- ScAlSe3 (space group C2/m): r²SCAN+rVV10 (remark: without LO-TO splitting) highest optical phonon frequency at Γ 412 cm-1